Computed values

Crystal, Symmetry, System, Theory, Result
Hg3Te2Br2, I213, -, derived from G0W0 from HSE06, ΔE_g (G₀W₀ − HSE06) 0.65 eV
BaSi(PO4)2, C2/m, (11-2) surface, r2SCAN, surface energy per unit area 0.68 J/m2